First-principles data

a (10-10)-oriented ZnBaOSe surface (No. 186) was studied in r2SCAN, where its adsorption energy of the undissociated H$_{2}$ molecule with the r²SCAN meta-GGA equals -0.08 eV.

Within r2SCAN, a (103)-oriented Ni$_{2}$YSi$_{2}$ surface (No. 139) is found to have an adsorption energy of the undissociated H$_{2}$ molecule with the r²SCAN meta-GGA of -0.36 eV.

a (110)-oriented ZnCuAgSiTe$_{4}$ surface (No. 82) was studied in r2SCAN, where its adsorption energy of the undissociated H$_{2}$ molecule with the r²SCAN meta-GGA equals -0.07 eV.

Within r2SCAN, the (001) surface of TaNb2W2 (I4/mmm) is found to have an adsorption energy of the undissociated H$_{2}$ molecule with the r²SCAN meta-GGA of -0.19 eV.

a (10-1)-oriented Ni$_{9}$Li$_{13}$O$_{22}$ surface (No. 2) was studied in r2SCAN, where its adsorption energy of the undissociated H$_{2}$ molecule with the r²SCAN meta-GGA equals -0.15 eV.

a (001)-oriented Zr$_{3}$GeO$_{8}$ surface (No. 121) was studied in r2SCAN, where its adsorption energy of the undissociated H$_{2}$ molecule with the r²SCAN meta-GGA equals -0.11 eV.

Within r2SCAN, a (0001)-oriented Pb$_{3}$Li$_{8}$ surface (No. 166) is found to have an adsorption energy of the undissociated H$_{2}$ molecule with the r²SCAN meta-GGA of -0.06 eV.

Within r2SCAN, the (112) surface of BaPdTl3 (I4mm) is found to have an adsorption energy of the undissociated H$_{2}$ molecule with the r²SCAN meta-GGA of -0.08 eV.

Within r2SCAN, the (110) surface of ScInS3 (I41/amd) is found to have an adsorption energy of the undissociated H$_{2}$ molecule with the r²SCAN meta-GGA of -0.19 eV.

Within r2SCAN, a (103)-oriented BiY$_{2}$O$_{2}$ surface (No. 139) is found to have an adsorption energy of the undissociated H$_{2}$ molecule with the r²SCAN meta-GGA of -0.11 eV.

The (110) surface of LaPdSn2 (Cmcm) was studied in r2SCAN, where its adsorption energy of the undissociated H$_{2}$ molecule with the r²SCAN meta-GGA equals -0.15 eV.

Within r2SCAN, a (001)-oriented Au$_{2}$CoO$_{5}$ surface (No. 2) is found to have an adsorption energy of the undissociated H$_{2}$ molecule with the r²SCAN meta-GGA of -0.06 eV.

The (100) surface of rock-salt YS (Fm-3m) was studied in r2SCAN, where its adsorption energy of the undissociated H$_{2}$ molecule with the r²SCAN meta-GGA equals -0.12 eV.

a (0001)-oriented BiPr$_{3}$O$_{6}$ surface (No. 148) was studied in r2SCAN, where its adsorption energy of the undissociated H$_{2}$ molecule with the r²SCAN meta-GGA equals -0.12 eV.

a (111)-oriented Zn$_{3}$Nb$_{3}$N surface (No. 227) was studied in r2SCAN, where its adsorption energy of the undissociated H$_{2}$ molecule with the r²SCAN meta-GGA equals -0.68 eV.

Within r2SCAN, a (112)-oriented Tl$_{3}$AgBa surface (No. 107) is found to have an adsorption energy of the undissociated H$_{2}$ molecule with the r²SCAN meta-GGA of -0.08 eV.

Within r2SCAN, a (001)-oriented AuPd$_{2}$H$_{2}$ surface (No. 139) is found to have an adsorption energy of the undissociated H$_{2}$ molecule with the r²SCAN meta-GGA of -0.09 eV.

a (100)-oriented Zn$_{5}$Rb$_{2}$As$_{4}$ surface (No. 63) was studied in r2SCAN, where its adsorption energy of the undissociated H$_{2}$ molecule with the r²SCAN meta-GGA equals -0.06 eV.

Within r2SCAN, a (101)-oriented NiSc$_{3}$Ge$_{2}$ surface (No. 62) is found to have an adsorption energy of the undissociated H$_{2}$ molecule with the r²SCAN meta-GGA of -0.21 eV.

Within r2SCAN, a (111)-oriented DyS$_{2}$ surface (No. 129) is found to have an adsorption energy of the undissociated H$_{2}$ molecule with the r²SCAN meta-GGA of -0.17 eV.

a (10-14)-oriented Nb$_{3}$O surface (No. 167) was studied in r2SCAN, where its adsorption energy of the undissociated H$_{2}$ molecule with the r²SCAN meta-GGA equals -0.42 eV.

Within r2SCAN, a (111)-oriented AlGaBaTe$_{4}$ surface (No. 125) is found to have an adsorption energy of the undissociated H$_{2}$ molecule with the r²SCAN meta-GGA of -0.08 eV.

a (100)-oriented Hf$_{4}$BN$_{3}$ surface (No. 221) was studied in r2SCAN, where its adsorption energy of the undissociated H$_{2}$ molecule with the r²SCAN meta-GGA equals -0.21 eV.

Within r2SCAN, a (001)-oriented Th$_{4}$MnO$_{4}$Se$_{5}$ surface (No. 139) is found to have an adsorption energy of the undissociated H$_{2}$ molecule with the r²SCAN meta-GGA of -0.06 eV.

The (102) surface of K2(N3)Br (P4/mbm) was studied in r2SCAN, where its adsorption energy of the undissociated H$_{2}$ molecule with the r²SCAN meta-GGA equals -0.08 eV.

a (10-10)-oriented Ga$_{3}$IrTi$_{2}$ surface (No. 194) was studied in r2SCAN, where its adsorption energy of the undissociated H$_{2}$ molecule with the r²SCAN meta-GGA equals -0.37 eV.

Within r2SCAN, a (010)-oriented Nb$_{2}$BaO$_{6}$ surface (No. 55) is found to have an adsorption energy of the undissociated H$_{2}$ molecule with the r²SCAN meta-GGA of -0.09 eV.

a (11-20)-oriented Mg$_{4}$Se$_{3}$S surface (No. 160) was studied in r2SCAN, where its adsorption energy of the undissociated H$_{2}$ molecule with the r²SCAN meta-GGA equals -0.14 eV.

Within r2SCAN, a (110)-oriented thortveitite-type Sc$_{2}$Ge$_{2}$O$_{7}$ surface (No. 12) is found to have an adsorption energy of the undissociated H$_{2}$ molecule with the r²SCAN meta-GGA of -0.16 eV.

NdRe$_2$Si$_2$B (001) (#123) was studied in r2SCAN, where its adsorption energy of the undissociated H$_{2}$ molecule with the r²SCAN meta-GGA equals -0.17 eV.

a (210)-oriented Cu$_{9}$SrSi$_{2}$ surface (No. 141) was studied in r2SCAN, where its adsorption energy of the undissociated H$_{2}$ molecule with the r²SCAN meta-GGA equals -0.10 eV.

a (11-20)-oriented In$_{2}$MgNd$_{3}$ surface (No. 164) was studied in r2SCAN, where its adsorption energy of the undissociated H$_{2}$ molecule with the r²SCAN meta-GGA equals -0.18 eV.